DFT results

Crystal & Symmetry & Case & Functional & Remark & Surface energy per unit area [J m-2] \\
\hline
Cs2Li2HfO4 & Cmce & (111) surface & r2SCAN meta-GGA & - & 0.41 \\
perovskite barium zirconium trisulfide & Pnma, #62 & (100) face & r²SCAN+rVV10 & - & 0.73 \\
HgAsP & P41212 & (001) surface & r2SCAN meta-GGA & - & 0.25 \\
Pd5Au2O8 & P41212 & (110) surface & DFT (PBEsol) & - & 1.24 \\
VMn2Co3Ge3 & Pnma & (110) surface & r2SCAN meta-GGA & - & 1.78 \\
perfluoromethane (CF$_{4}$) & I$\bar{4}$3m, #217 & (411) face & r²SCAN+rVV10 & - & 0.08 \\
CoZnInGa & P4$_{2}$nm, #102 & (212) face, spin-unpolarized & r2SCAN meta-GGA & - & 1.19 \\
AgGaHfS4 & Imma & (211) surface & r²SCAN+rVV10 & perhaps lowered by a distortion & 0.43 \\
lanthanum metaborate (LaB$_{3}$O$_{6}$) & C2, #5 & (100) face & r2SCAN meta-GGA & perhaps lowered by a distortion & 1.50 \\
Fe3Rh & Fm-3m & (211) surface & r2SCAN meta-GGA & - & 2.56 \\
CsW(O$_{2}$)F$_{5}$ & C2, #5 & (100) face & r²SCAN+rVV10 & - & 0.16 \\
FeCo4Ni2CuB4 & Pm, #6 & (100) surface plane & r2SCAN meta-GGA & - & 2.80 \\
pyrochlore Y2Ti2O7 & Fd-3m & (111) surface & r2SCAN meta-GGA & may be polar & 1.45 \\
TcAlGe & P4/mmm, #123 & (001) face & r2SCAN meta-GGA & - & 1.61 \\
Sr$_{2}$NbO$_{4}$ & I4/mmm, #139 & (211) face & r²SCAN+rVV10 & - & 1.16 \\
Zr$_{8}$Tc & R32, #155 & (01$\bar{1}$2) face & r2SCAN meta-GGA & perhaps lowered by a distortion & 1.58 \\